- trigonal ordered HgSe0.5Te0.5 in P3m1, I replacing Te (site 1 of 3), 1/9 substitution: r2SCAN meta-GGA a-axis lattice constant 4.546 Å, c-axis length 22.18 Å, mean dopant–neighbour distance over the 4 closest atoms 3.174 Å, relative change in volume per atom 1.518 %